Calculated properties

Crystal & Symmetry & System & Functional & Remark & Result \\
\hline
cubic TiIr2 & Fd-3m, No. 227 & - & optB88-vdW & - & formation energy per atom -0.38 eV/atom \\
trigonal Ho2CN2O2 & P-3m1, No. 164 & at 20 GPa & PBEsol & doubtful: the cells may be in different spin or electronic states, so their differences needn't come from the stated change & computed bandgap 0.38 eV \\
hexagonal InAlS3 & P63/mmc, No. 194 & +2% biaxial strain in the (10-10) plane & LDA & doubtful & harmonic mean of the directional hole effective masses 0.932 m0 \\
trigonal AlIn5Sb6 & P31m, No. 157 & - & PET-MAD-S 1.6 (machine-learned potential) & - & formation energy per atom -0.23 eV/atom \\
monoclinic Pb2CdSn3S6 & C2/m, No. 12 & - & LDA & doubtful: the gap is so narrow that the bands may be inverted & conduction-band effective mass 0.15 m0 \\
In2Al4As5P & P3m1 & - & PBEsol & - & G_VRH 34.01 GPa; VRH Young's modulus 87.49 GPa; C11 117.2 GPa; C12 48.42 GPa; C13 36.05 GPa \\
orthorhombic MgPb2ZnTe4 & Pmm2, No. 25 & - & WC & - & cell volume per atom 37.6 Å^3/atom \\
monoclinic La3Ni4Ga2 & C2/m, No. 12 & - & HSE06 & - & mean density of states in a window of roughly ±0.2 eV centred on EF 0.521 states/eV per atom \\